Simulation summary

1. fluorite MgF2: BLYP bulk modulus 115 GPa; vs measured: MgF2 (P42/mnm): bulk modulus = 102 GPa (298 K)